First-principles data

[PET-OMat-S+D3(BJ) (machine-learned potential)] As2O3 (arsenic(III) oxide) (space group R3m), -1% uniaxial strain parallel to [1-100]: strain energy Es = 0.605 meV per atom, uniaxial stress σ (positive in tension) = -1.079 GPa
[DFT (PBEsol)] VPtGa (space group Cmcm), -3% uniaxial strain parallel to [010] (remark: doubtful): strain energy Es = 9.608 meV per atom
[PET-OMat-S (machine-learned potential)] trigonal barium disilicide, (11-20) in-plane biaxial strain of +0.75%: strain energy Es = 0.737 meV per atom, average in-plane stress (σxx + σyy)/2 (tensile > 0) = 0.623 GPa
[DFT (r2SCAN)] Ni3ZnO7 (space group R-3), (0001) biaxial strain, ε∥ = +2%, ε⊥ = 0: strain energy Es = 10.23 meV per atom, average in-plane stress (σxx + σyy)/2 (tensile > 0) = 8.169 GPa